{"compound": "gas-phase reaction Bi(tBu)Cl2 → BiCl2 + tBu", "method": "PBE0-D3(BJ)", "remark": "not checked against measurements", "ΔH_diss(298 K) of the bond [kJ mol⁻¹]": 178.8, "reaction entropy ΔSr (298 K, 1 bar) [J/(mol K)]": 196}
{"compound": "Ga₂O₃ in the amorphous state", "system": "Ga atom (bonded to 4 O; 3.40 Å from the defect) at an O vacancy holding one H (charge +1; as H on metal; the missing O was bonded to 3 Ga; nearest metals Ga at 1.9 Å, Ga at 2.2 Å, Ga at 2.3 Å, Ga at 3.3 Å and Ga at 3.7 Å)", "method": "LAK on r²SCAN geometries", "remark": "such values missed their lab check; a learned potential made the glass", "C_Q(⁷¹Ga) [MHz]": 11.6}
{"compound": "the reaction ScCp2Cl* + Al* → ScCp2* + AlCl* on Al/Sc-terminated Al3Sc(111)", "method": "r²SCAN+rVV10//rev-vdW-DF2", "remark": "this method puts whole depositions too far uphill", "energy of reaction with all species adsorbed separately [eV]": 0.02}
{"compound": "wurtzite-phase Al₀.₆₇Sc₀.₃₃N(0001) layer between two aluminum (111) contacts held at the same potential", "system": "8 cation planes thick, ordered alloy with zigzag chains of the rarer cation, fcc Al strained to fit the film, abrupt single-domain model, with 1/3 N removed for each outermost cation at its top interface, polarized toward the top interface", "method": "r²SCAN+rVV10", "remark": "not checked against measurements; an electrode reconstructed; an electrode reconstructed in the reference capacitor; includes any change in the interface's reconstruction", "energy change from the stoichiometric interface (relative to N2 at 0 K, uncorrected) [eV per N removed]": 4.08}